Computed values

compound	case	functional	remark	initial-state part of the Si 2p shift (relative to the same atom without the defect) [eV]	final-state (screening) part of the Si 2p shift (relative to the same atom without the defect) [eV]
nitrided SiO2 on Si0.75Ge0.25(110) strained to Si	Si atom (bonded to 1 O at 1.62 Å, 1 N at 1.75 Å and 2 Si at 2.30 to 2.39 Å; 1.8 Å from the defect's centre; 0.8 Å into the Si0.75Ge0.25 from the interface) at an N dangling bond (backed by two Si) (charge 0; spin moment 1 μB; 0.2 Å into the Si0.75Ge0.25 from the interface) in a stack	PBEsol ΔSCF on HSE06 geometries	atoms' shifts narrowly missed their lab check; one small model of the interface; the defect has rebonded away from its first site; the frozen core made Si's shifts 12% too large in test molecules	0.52	0.18